Simulation summary

Crystal, Space group, Theory, Mean density of states in a window of roughly ±0.2 eV centred on E_F [states/eV per atom]
Pd3Cu3Sn2, R3m, PW91, 0.342